Relaxed structures from a DFT study of cyclo[CH2CHCHCHCHCH] adsorbed on Ru(0001) precovered with 3.9 CO per nm²

They can include metastable forms and reference structures, such as a clean host or a free molecule. Learned potentials proposed many of the starting structures, and made any amorphous part.

A slab (C10H7O4Ru64), relaxed in rev-vdW-DF2 with the first 32 atoms held:
85
Lattice="10.8425 0 0 -5.4212 9.3898 0 0 0 22.5" pbc="T T F"
Ru 0 1.565 6
Ru 2.711 1.565 6
Ru 5.421 1.565 6
Ru 8.132 1.565 6
Ru -1.355 3.912 6
Ru 1.355 3.912 6
Ru 4.066 3.912 6
Ru 6.777 3.912 6
Ru -2.711 6.26 6
Ru 0 6.26 6
Ru 2.711 6.26 6
Ru 5.421 6.26 6
Ru -4.066 8.607 6
Ru -1.355 8.607 6
Ru 1.355 8.607 6
Ru 4.066 8.607 6
Ru 1.355 0.783 8.138
Ru 4.066 0.783 8.138
Ru 6.777 0.783 8.138
Ru 9.487 0.783 8.138
Ru 0 3.13 8.138
Ru 2.711 3.13 8.138
Ru 5.421 3.13 8.138
Ru 8.132 3.13 8.138
Ru -1.355 5.477 8.138
Ru 1.355 5.477 8.138
Ru 4.066 5.477 8.138
Ru 6.777 5.477 8.138
Ru -2.711 7.825 8.138
Ru 0 7.825 8.138
Ru 2.711 7.825 8.138
Ru 5.421 7.825 8.138
Ru 0.006 1.547 10.256
Ru 2.704 1.568 10.261
Ru 5.425 1.552 10.259
Ru 8.152 1.57 10.256
Ru -1.36 3.916 10.258
Ru 1.372 3.915 10.257
Ru 4.078 3.898 10.275
Ru 6.777 3.89 10.266
Ru 0.005 6.242 10.259
Ru -2.706 6.258 10.281
Ru 2.713 6.267 10.278
Ru 5.429 6.259 10.251
Ru -4.058 8.604 10.279
Ru -1.35 8.603 10.258
Ru 1.355 8.606 10.259
Ru 4.053 8.608 10.266
Ru 1.344 0.792 12.312
Ru 9.501 0.797 12.31
Ru 2.696 3.139 12.314
Ru 5.43 3.119 12.322
Ru 8.156 3.134 12.311
Ru -1.355 5.457 12.313
Ru 1.361 5.459 12.314
Ru -2.713 7.82 12.326
Ru 2.715 7.835 12.321
Ru 4.026 0.804 12.443
Ru 6.824 0.808 12.447
Ru 4.069 5.474 12.355
Ru 6.797 5.462 12.388
Ru 0.003 7.769 12.449
Ru 5.422 7.845 12.395
Ru 0.008 3.131 12.467
C 3.743 0.951 14.299
C 7.047 0.955 14.309
C -0.019 3.134 14.346
C -0.003 7.488 14.309
C 5.583 4.951 14.46
C 4.323 5.666 14.49
C 4.383 7.117 14.463
C 6.845 5.626 14.56
C 5.623 7.827 14.57
H 5.551 3.872 14.681
H -3.064 7.584 14.689
H 3.45 7.66 14.686
H 7.675 5.016 14.934
H 5.55 8.856 14.938
H 3.461 5.188 14.964
C -3.996 7.065 15.028
O 3.582 1.028 15.449
O 7.17 1.039 15.463
O -0.04 3.135 15.509
O -0.012 7.327 15.461
H -3.929 7.099 16.138

A slab (C10H7O4Ru64), relaxed in rev-vdW-DF2 with the first 32 atoms held:
85
Lattice="10.8425 0 0 -5.4212 9.3898 0 0 0 22.5" pbc="T T F"
Ru 0 1.565 6
Ru 2.711 1.565 6
Ru 5.421 1.565 6
Ru 8.132 1.565 6
Ru -1.355 3.912 6
Ru 1.355 3.912 6
Ru 4.066 3.912 6
Ru 6.777 3.912 6
Ru -2.711 6.26 6
Ru 0 6.26 6
Ru 2.711 6.26 6
Ru 5.421 6.26 6
Ru -4.066 8.607 6
Ru -1.355 8.607 6
Ru 1.355 8.607 6
Ru 4.066 8.607 6
Ru 1.355 0.783 8.138
Ru 4.066 0.783 8.138
Ru 6.777 0.783 8.138
Ru 9.487 0.783 8.138
Ru 0 3.13 8.138
Ru 2.711 3.13 8.138
Ru 5.421 3.13 8.138
Ru 8.132 3.13 8.138
Ru -1.355 5.477 8.138
Ru 1.355 5.477 8.138
Ru 4.066 5.477 8.138
Ru 6.777 5.477 8.138
Ru -2.711 7.825 8.138
Ru 0 7.825 8.138
Ru 2.711 7.825 8.138
Ru 5.421 7.825 8.138
Ru 0.007 1.549 10.243
Ru -1.355 3.913 10.249
Ru 1.371 3.916 10.244
Ru 5.43 6.259 10.249
Ru 2.706 1.566 10.265
Ru 5.423 1.552 10.271
Ru 8.147 1.574 10.258
Ru 4.066 3.912 10.273
Ru 6.787 3.89 10.254
Ru -2.701 6.25 10.27
Ru 0 6.244 10.261
Ru 2.71 6.253 10.269
Ru -4.076 8.61 10.275
Ru -1.352 8.603 10.274
Ru 1.354 8.605 10.264
Ru 4.063 8.617 10.259
Ru 1.365 0.78 12.31
Ru 2.717 3.132 12.311
Ru 5.405 3.129 12.309
Ru -2.736 7.838 12.316
Ru 2.736 7.82 12.299
Ru 4.055 0.792 12.356
Ru 6.75 0.771 12.448
Ru 9.5 0.785 12.363
Ru 0.034 3.114 12.429
Ru 8.148 3.146 12.365
Ru -1.37 5.454 12.368
Ru 1.368 5.464 12.372
Ru 4.064 5.476 12.353
Ru 6.803 5.454 12.385
Ru 5.413 7.853 12.39
Ru -0.004 7.855 12.45
C 8.064 1.529 13.813
C -0.002 6.342 13.813
C 0.094 9.33 13.936
C 0.221 2.997 14.306
C 5.636 4.96 14.452
C 4.363 5.657 14.483
C 4.403 7.108 14.458
C 6.89 5.65 14.554
H -3.042 7.629 14.616
C 5.632 7.838 14.559
H 5.622 3.881 14.679
H 3.465 7.639 14.69
H 7.728 5.057 14.936
H 5.543 8.863 14.935
O 8.233 1.64 14.993
H 3.514 5.171 14.973
O -0.043 6.133 14.991
C -3.962 7.099 14.988
O 5.332 0.052 15.103
O 0.333 2.922 15.456
H -3.852 7.159 16.094

A slab (C10H7O4Ru64), relaxed in rev-vdW-DF2 with the first 32 atoms held:
85
Lattice="10.8425 0 0 -5.4212 9.3898 0 0 0 22.5" pbc="T T F"
Ru 0 1.565 6
Ru 2.711 1.565 6
Ru 5.421 1.565 6
Ru 8.132 1.565 6
Ru -1.355 3.912 6
Ru 1.355 3.912 6
Ru 4.066 3.912 6
Ru 6.777 3.912 6
Ru -2.711 6.26 6
Ru 0 6.26 6
Ru 2.711 6.26 6
Ru 5.421 6.26 6
Ru -4.066 8.607 6
Ru -1.355 8.607 6
Ru 1.355 8.607 6
Ru 4.066 8.607 6
Ru 1.355 0.783 8.138
Ru 4.066 0.783 8.138
Ru 6.777 0.783 8.138
Ru 9.487 0.783 8.138
Ru 0 3.13 8.138
Ru 2.711 3.13 8.138
Ru 5.421 3.13 8.138
Ru 8.132 3.13 8.138
Ru -1.355 5.477 8.138
Ru 1.355 5.477 8.138
Ru 4.066 5.477 8.138
Ru 6.777 5.477 8.138
Ru -2.711 7.825 8.138
Ru 0 7.825 8.138
Ru 2.711 7.825 8.138
Ru 5.421 7.825 8.138
Ru 2.734 1.556 10.245
Ru 2.72 6.252 10.25
Ru 0.004 1.581 10.27
Ru 5.427 1.563 10.259
Ru 8.128 1.564 10.253
Ru -1.346 3.916 10.274
Ru 1.358 3.922 10.267
Ru 4.071 3.923 10.258
Ru 6.781 3.92 10.258
Ru -2.704 6.249 10.252
Ru 0 6.265 10.252
Ru 5.433 6.262 10.267
Ru -4.069 8.614 10.255
Ru -1.35 8.616 10.275
Ru 1.364 8.598 10.281
Ru 4.068 8.615 10.28
Ru 1.329 0.789 12.307
Ru 4.06 0.801 12.315
Ru 6.781 0.789 12.32
Ru 9.526 0.8 12.307
Ru 0.001 3.132 12.321
Ru -1.361 5.493 12.316
Ru 4.092 5.505 12.321
Ru 6.768 5.499 12.321
Ru 5.428 7.831 12.307
Ru 2.69 3.116 12.427
Ru 5.419 3.154 12.433
Ru 1.338 5.519 12.361
Ru -2.752 7.838 12.431
Ru -0.026 7.874 12.397
Ru 2.755 7.856 12.387
Ru 8.172 3.148 12.455
C 2.352 2.913 14.267
C 5.445 3.236 14.316
C 8.588 3.202 14.29
C -3.102 7.863 14.279
H 6.902 0.668 14.439
C 1.33 6.081 14.481
C 2.596 6.8 14.473
C 0.12 6.891 14.486
C 2.669 8.226 14.54
C 0.152 8.319 14.543
H 3.5 6.222 14.72
H -0.812 6.38 14.759
H 3.616 8.644 14.899
H -0.751 8.809 14.916
C 1.438 9.019 14.9
H 1.293 5.134 15.026
O 2.159 2.818 15.411
O 8.831 3.238 15.429
O -3.28 7.877 15.431
O 5.457 3.275 15.476
H 1.442 9.274 15.983

A slab (C10H7O4Ru64), relaxed in rev-vdW-DF2 with the first 32 atoms held:
85
Lattice="10.8425 0 0 -5.4212 9.3898 0 0 0 22.5" pbc="T T F"
Ru 0 1.565 6
Ru 2.711 1.565 6
Ru 5.421 1.565 6
Ru 8.132 1.565 6
Ru -1.355 3.912 6
Ru 1.355 3.912 6
Ru 4.066 3.912 6
Ru 6.777 3.912 6
Ru -2.711 6.26 6
Ru 0 6.26 6
Ru 2.711 6.26 6
Ru 5.421 6.26 6
Ru -4.066 8.607 6
Ru -1.355 8.607 6
Ru 1.355 8.607 6
Ru 4.066 8.607 6
Ru 1.355 0.783 8.138
Ru 4.066 0.783 8.138
Ru 6.777 0.783 8.138
Ru 9.487 0.783 8.138
Ru 0 3.13 8.138
Ru 2.711 3.13 8.138
Ru 5.421 3.13 8.138
Ru 8.132 3.13 8.138
Ru -1.355 5.477 8.138
Ru 1.355 5.477 8.138
Ru 4.066 5.477 8.138
Ru 6.777 5.477 8.138
Ru -2.711 7.825 8.138
Ru 0 7.825 8.138
Ru 2.711 7.825 8.138
Ru 5.421 7.825 8.138
Ru 0.006 1.547 10.244
Ru 8.152 1.57 10.248
Ru -1.362 3.917 10.249
Ru 1.366 3.911 10.242
Ru 5.431 6.259 10.249
Ru 2.713 1.563 10.29
Ru 5.418 1.565 10.257
Ru 4.071 3.903 10.274
Ru 6.79 3.896 10.256
Ru -2.705 6.249 10.274
Ru 0.008 6.249 10.291
Ru 2.71 6.261 10.277
Ru -4.067 8.609 10.272
Ru -1.35 8.601 10.264
Ru 1.359 8.598 10.255
Ru 4.066 8.616 10.257
Ru 9.495 0.788 12.306
Ru 5.449 3.128 12.309
Ru 8.146 3.129 12.308
Ru -2.711 7.823 12.311
Ru 2.727 7.852 12.309
Ru 1.345 0.78 12.377
Ru 4.089 0.761 12.378
Ru 6.785 0.789 12.448
Ru -0.019 3.114 12.423
Ru 2.703 3.156 12.383
Ru -1.365 5.467 12.378
Ru 1.373 5.455 12.385
Ru 4.066 5.474 12.352
Ru 6.804 5.46 12.384
Ru -0.001 7.856 12.38
Ru 5.423 7.853 12.388
C 2.756 1.543 13.774
C 0.017 6.297 13.769
C 6.779 0.814 14.33
C -0.221 3.005 14.3
C 5.624 4.962 14.452
C 4.352 5.66 14.485
C 4.397 7.112 14.455
C 6.879 5.651 14.552
H -3.049 7.625 14.65
C 5.629 7.839 14.557
H 5.604 3.883 14.679
H 3.459 7.643 14.682
H 7.718 5.056 14.93
H 5.547 8.866 14.932
O 2.722 1.551 14.974
H 3.502 5.175 14.974
O -0.014 6.285 14.969
C -3.973 7.096 15.001
O 6.781 0.834 15.491
O -0.344 2.938 15.451
H -3.888 7.142 16.11
